Simulation summary

Sn2HfS6 (No. 148), nanosheet, 2L / PET-OMat-S+D3(BJ) (machine-learned potential) / energy of cleavage 0.3 J m⁻²
ordered GaSe0.5S0.5 (No. 12), nanosheet, 2L / DFT-LDA / energy of cleavage 0.2 J m⁻²
WS3 (No. 130), nanosheet, number of layers: 1 / rev-vdW-DF2 / energy of cleavage 0.3 J m⁻²
24H-CdI2 (No. 156), nanosheet, 4L / CHGNet 0.3.0+D3(BJ) (machine-learned potential) / energy of cleavage 0.2 J m⁻²